| Crystal | Symmetry | observed | Method | Result |
|---|---|---|---|---|
| Ba<sub>2</sub>PtNiSb<sub>2</sub> | P-6m2 | - | DFT (PBEsol) | mass per unit volume 7.606 g/cc; mean NN distance 2.898 Å; cell length a 4.465 Å; c 9.760 Å; ⟨d⟩ from the Pt site to its 3 NNs 2.578 Å |
| PbSnSb<sub>2</sub>O<sub>8</sub> | C2/m | - | r2SCAN meta-GGA | mass per unit volume 6.873 g/cc; mean NN distance 1.981 Å; cell length a 7.607 Å; unit-cell edge length b 6.427 Å; c 7.045 Å; β (conventional cell) 101.9 deg |
| cubic ScB<sub>12</sub> | - | density 2.836 g/cm³ (cubic, X-ray density), a = 7.402 Å (UB12 type, single crystal, single-crystal X-ray diffraction) | DFT (PBEsol) | mass per unit volume 2.893 g/cc; mean NN distance 1.766 Å; cell length a 7.374 Å; ⟨d⟩ from the Sc site to its 24 NNs 2.740 Å |
| ScPtSi | I41md | - | DFT (PBEsol) | mass per unit volume 8.405 g/cc; mean NN distance 2.521 Å; cell length a 3.796 Å; c 14.71 Å; ⟨d⟩ from the Sc site to its 12 NNs 3.000 Å |
| InGa<sub>6</sub>As<sub>7</sub> | R3 | - | HSE06 hybrid DFT | mass per unit volume 5.302 g/cc; mean NN distance 2.469 Å; cell length a 10.74 Å; c 9.947 Å; ⟨d⟩ from the As site to its 4 NNs 2.487 Å |
| VSnO<sub>4</sub> | Pmc2<sub>1</sub> | - | r2SCAN meta-GGA | mass per unit volume 5.359 g/cc; mean NN distance 1.941 Å; cell length a 3.072 Å; unit-cell edge length b 4.913 Å; c 9.593 Å; ⟨d⟩ from the Sn site to its 6 NNs 2.059 Å |
| Cd<sub>3</sub>N<sub>2</sub> | P-3m1 | Cd3N2 (Ia-3): density 7.67 g/cm³ | r2SCAN meta-GGA | mass per unit volume 7.935 g/cc; mean NN distance 2.334 Å; cell length a 3.706 Å; c 6.427 Å; average distance from the Cd site to the atoms in its nearest-neighbour shell 2.424 Å |
| KCNSe | Pbcm | KCNSe (P21/c): density 2.347 g/cm³ | DFT (PBEsol) | mass per unit volume 2.708 g/cc; mean NN distance 1.774 Å; cell length a 6.885 Å; unit-cell edge length b 6.697 Å; c 7.663 Å; average distance from the Se site to the atoms in its nearest-neighbour shell 1.788 Å |